Calculated properties

| Compound | Space group | Functional | Remark | Result |
|---|---|---|---|---|
| orthorhombic Ca1 Cr2 O10 P2 | #70 | r2SCAN+U | - | magnetization M 0.27 Bohr magnetons per atom |
| tetragonal Cs2 Hg1 Si1 Te4 | #121 | HSE06 | - | theoretical Eg 1.65 eV |
| tetragonal Al1 Ga6 Sc1 | #123 | r²SCAN | - | enthalpy of formation -0.16 eV per atom |
| PtGaSn | F-43m | r²SCAN | - | mean Pt Bader volume 24.4 Å³; mean Ga Bader volume 15.7 Å³; mean Sn Bader volume 19.9 Å³ |
| trigonal Ga2 Mg2 S3 Se2 | #164 | r2SCAN+rVV10 | - | in-plane (ab) hole effective mass 1.5 m0 |
| tetragonal As2 Ca1 Pd5 Sr1 | #123 | r²SCAN | - | Sr-4d N(EF) per eV per Sr atom 0.31; Ca-3d N(EF) per eV per Ca atom 0.12; Pd-4d N(EF) per eV per Pd atom 0.28; As-4s N(EF) per eV per As atom 0.035; As-4p N(EF) per eV per As atom 0.47 |
| tetragonal Co2 P4 Sr1 | #139 | r²SCAN | - | strontium electric field gradient (Vzz) -4.14 ×10²¹ V/m²; electric field gradient asymmetry η at the strontium nucleus 0.00; magnitude of the Sr quadrupole coupling constant 30.5 MHz; position of the highest-frequency peak in the strontium NQR spectrum 5.09 MHz; cobalt electric field gradient (Vzz) 2.39 ×10²¹ V/m²; electric field gradient asymmetry η at the cobalt nucleus 0.00 |
| tetragonal In1 Ni4 Sb3 Sr2 | #115 | r²SCAN | - | V/N 20.5 Å³ per atom |
| Ca2Sc2Bi2S | I4/mmm | r2SCAN+rVV10 | - | avg. Im ε_inter for λ from 800 to 2500 nm 8.5 |
| orthorhombic Co1 Mg1 O4 Pd1 | #74 | r2SCAN+U shifted to the HSE06 gap | - | RI (long-wavelength limit) 2.41; ion-clamped dielectric constant 5.82; RI at 589 nm 2.86; long-wavelength birefringence 0.202; double refraction for 589 nm light 0.416; direct-transition absorption onset at α = 1 × 10⁴ cm⁻¹ 1.93 eV |
| orthorhombic Ir1 Ti2 Zn1 | #63 | r²SCAN | - | free-carrier plasma frequency 2.62 eV; r.m.s. Fermi speed 2.16 ×10⁵ m/s; ρλ 17.6 ×10⁻¹⁶ Ω m²; ωp,min 2.20 eV; maximum plasma energy ħω_p 3.18 eV; ρ × λ (best axis) 13.2 ×10⁻¹⁶ Ω m² |
| hexagonal Ga3 Pd2 Ru1 Sc3 | #189 | r²SCAN | metallic, and in good metals electrons carry most of the heat | ratio of bulk modulus to shear modulus 2.82; speed of sound (longitudinal) 5.06 km/s; shear sound velocity 2.48 km/s; vm 2.79 km/s; ΘD 324 K; minimum lattice thermal conductivity κ_min 0.85 W/(m·K) |